Simulation summary

| Crystal | Symmetry | System | Functional | Lattice thermal conductivity along the most conductive direction at 300 K (BTE, r2SCAN) [W/mK] | Isotopically pure average lattice thermal conductivity at 300 K (r2SCAN, BTE) [W/mK] | τ_4ph⁻¹/τ_tot⁻¹ for heat-carrying modes (r2SCAN-BTE, T = 300 K) [%] | Λ at κ_cum/κ_L = 0.5 (r2SCAN phonon BTE, 300 K) [nm] | Lattice contribution to the thermal conductivity along a at 300 K (Boltzmann transport, r2SCAN functional) [W/mK] | Lattice thermal cond. κ_latt ∥ b (T = 300 K, r2SCAN, Boltzmann eq.) [W/mK] |
|---|---|---|---|---|---|---|---|---|---|
| Mg7Ge2Bi2 | P-4m2 | temperature: 300 | r²SCAN | 1.41 | 1.27 | 7.2 | 41.6 | 1.41 | 1.41 |
| NbLiTeSe | P6_3mc | temperature: 300 | r²SCAN | 8.25 | 6.25 | 6.9 | 26.8 | 8.25 | 8.25 |
| CaCo4Sn2Sb10 | P1 | temperature: 300 | r²SCAN+rVV10 | 4.02 | 3.96 | 10.8 | 57.9 | 3.91 | 3.96 |
| InZnCsTe3 | C2/c | temperature: 300 | r²SCAN | 0.41 | 0.34 | 25.8 | 5.1 | 0.40 | 0.40 |